First-principles data

Crystal & Case & Theory & Remark & Result \\
\hline
amorphous SiO2 after drying, with 1.4 free OH/nm² and exposed, strained Si centers & Si atom (in C3H9Si; bonded to 3 C, and to O of the surface) of the adsorbed product of the step O-H* + SiMe3(NMe2) → O-SiMe3* + HNMe2, at a coverage of 0.69/nm² & r2SCAN+rVV10 & one small patch, and a learned potential made the glass; the surface is metastable, as it has a lower form; the product may have lower forms & bond length Si-C 1.86 Å; bond length Si-O (to the surface) 1.65 Å; height above the adsorbate-free surface's top heavy atom 0.8 Å \\
Ge(100)-(2×1), with one H on each dimer atom & Si atom (in C3H9Si; bonded to 3 C, and to Ge of the surface) of the adsorbed product of the step Ge-H* + SiMe3(NMe2) → Ge-SiMe3* + HNMe2, coverage 0.78 per nm² & r2SCAN+rVV10 & the product may have lower forms & bond length Si-C 1.87 Å; bond length Si-Ge (to the surface) 2.40 Å; height above the adsorbate-free surface's top heavy atom 2.3 Å \\
bare, unpassivated NiSi(010) (space group No. 62, Pnma setting, b shortest) & Si atom (in CH3Cl2Si; bonded to C and 2 Cl, and to Si of the surface) of reacted SiMeCl3 (split into CH3Cl2Si (on Ni and Si) and Cl (on Si)), at a coverage of 0.89/nm² & r2SCAN+rVV10 & the thin slab distorts; the surface is metastable, as it has a lower form; other products may be lower & bond length Si-C 1.85 Å; shortest bond length Si-Cl 2.06 Å; longest bond length Si-Cl 2.15 Å; bond length Si-Si (to the surface) 2.32 Å; height above the adsorbate-free surface's top heavy atom 2.4 Å \\
bare TiN (100) substrate & Si atom (bonded to 3 C and Cl) of intact adsorbed SiMe3Cl, at a coverage of 0.86/nm² & r2SCAN+rVV10 & at best metastable, as a reacted form is lower & bond length Si-C 1.86 Å; bond length Si-Cl 2.11 Å; height above the adsorbate-free surface's top heavy atom 3.7 Å \\
bare (0001)-oriented ruthenium surface & Si atom (bonded to C and 3 Cl) of intact adsorbed Si(nPr)Cl3, at a coverage of 0.99/nm² & r2SCAN+rVV10 & at best metastable, as a reacted form is lower & bond length Si-C 1.84 Å; shortest bond length Si-Cl 2.04 Å; longest bond length Si-Cl 2.07 Å; height above the adsorbate-free surface's top heavy atom 3.5 Å \\
CoSi2(111) (bare, Si-Co-Si termination) & Si atom (in C2H6ClSi; bonded to 2 C and Cl, and to Co of the surface) of reacted SiMe2Cl2 (split into C2H6ClSi (on Co) and Cl (on Co and Si)), at a coverage of 0.91/nm² & r2SCAN+rVV10 & other products may be lower & bond length Si-C 1.88 Å; bond length Si-Cl 2.12 Å; bond length Si-Co (to the surface) 2.39 Å; height above the adsorbate-free surface's top heavy atom 2.0 Å \\
hydroxylated alpha-phase Al2O3 (0001) with 15.3 × 10¹⁴ bridging OH groups per cm² & Si atom (in C2H6Si; bonded to 2 C, and to 2 O of the surface) of the adsorbed product of the step O-H* + O-SiMe2(NMe2)* → (O)2SiMe2* + HNMe2 (earlier: SiMe2(NMe2)2 binds at O-H and loses NMe2 as HNMe2), at a coverage of 0.73/nm² & r2SCAN+rVV10 & the product may have lower forms & bond length Si-C 1.88 Å; shortest bond length Si-O (to the surface) 1.64 Å; longest bond length Si-O (to the surface) 1.66 Å; height above the adsorbate-free surface's top heavy atom 1.3 Å \\
p(2×1)-O/Mo(110) (0.5 ML, threefold hollow) & Si atom (in C3H7Cl2Si; bonded to C and 2 Cl, and to O of the surface) of reacted Si(nPr)Cl3 (split into C3H7Cl2Si (on O) and Cl (on Mo)), at a coverage of 0.89/nm² & r2SCAN+rVV10 & other products may be lower & bond length Si-C 1.85 Å; shortest bond length Si-Cl 2.04 Å; longest bond length Si-Cl 2.06 Å; bond length Si-O (to the surface) 1.66 Å; height above the adsorbate-free surface's top heavy atom 1.9 Å \\